TiTaCo2Al4 (No. 99) / r2SCAN / atomic volume: 14.4 A^3/atom
Ga4BP4Sb (No. 160) / PBEsol / atomic volume: 19.8 A^3/atom